First-principles data

1. Hf₂Ta₂Pd in I4/mmm: r2SCAN Bader partial charge averaged over Hf sites 1.12 e, Bader partial charge averaged over Ta sites -0.36 e, Bader partial charge averaged over Pd sites -1.51 e
2. Am₂Ru₂O₇ in Fd3̄m: r2SCAN m(Am) 5.21 Bohr magnetons
3. MgRh₃Al₂ in P3̄m1: r2SCAN nearest-neighbour bond length d(Rh–Al) 2.53 Å, nearest-neighbour bond length d(Mg–Rh) 2.60 Å
4. NbVNi2 in P4/mmm: r2SCAN L* 80, a* 1, CIELAB b* 4, CIE 1976 a,b chroma 4
5. Sc₂MgPd₂Zn₂ in C2/m: r2SCAN plasma energy ħω_p 4.25 eV, rms electron group velocity at EF 4.70 ×10⁵ m/s, ρ·λ 13.7 ×10⁻¹⁶ Ω m², ωp,min 3.58 eV, max. plasma freq. 4.79 eV, ρλ product along the best axis 11.2 ×10⁻¹⁶ Ω m²
6. Y12MgCu6 in Im-3: r2SCAN bulk modulus 55 GPa
7. PdGa in P2₁3: r2SCAN imaginary dielectric function ε2 (interband only) at 3 eV 14, imaginary dielectric function ε2 (interband only) at 5 eV 6.4
8. Rh₂BiSb in P6̄m2: r2SCAN V/N 20.1 A^3/atom